r2SCAN predicts that polar orthorhombic (Pca21) HfO2 with Ca on 6.25% of the cation sites and compensating vacancies on 3.12% of the O sites ((111) film at -2% biaxial strain, one quasi-random Hf30Ca2O62 cell, uniform polarization reversal with oxygen crossing the cation planes, through Pbcm) (remark: the same calculation in r2SCAN+rVV10 missed its lab check; real films switch at far lower fields) has an intrinsic E_c from the steepest slope of the path (forward) of 18.1 MV/cm and an ideal coercive field from the steepest point of the switching energy profile, backward of 20.3 MV/cm.

harmonic transition-state theory on r2SCAN+rVV10//rev-vdW-DF2 predicts that SiH3CH3(ads) → SiH2CH3(ads) + H(ads) on TaSi2(10-12) (Si termination, Br precoverage 7.9 nm⁻²) (1.53 nm² cell) (remark: the same calculation in rev-vdW-DF2 missed its lab check on clean surfaces' barriers; the layer has a lower arrangement that the search missed; the surface itself rearranges; the layer rearranges into a higher form than its reference, and a lower one may exist; may include a further rebuilding of the surface; only an estimate, as no saddle converged) has a log10 of the reactive sticking coefficient at 300 °C, neglecting site blocking by the layer of -11.5.